[PBEsol] Hf3Ni2Si3 [Cmcm], +2.4% biaxial strain in the (100) plane: N(E) within ~0.4 eV of E_F = 0.498 states/eV per atom, ΔE vs. the undeformed cell = 15.13 meV/atom, average in-plane stress (σ_xx + σ_yy)/2 (tensile > 0) = 6.676 GPa
[optB88-vdW] klockmannite CuSe: N(E) within ~0.4 eV of E_F = 0.333 states/eV per atom
[vdW-DF-C09] Pt4S3Se3Te2 [Pm] (remark: doubtful): N(E) within ~0.4 eV of E_F = 0.266 states/eV per atom
[LDA] Sn2GePb [Pm]: N(E) within ~0.4 eV of E_F = 0.135 states/eV per atom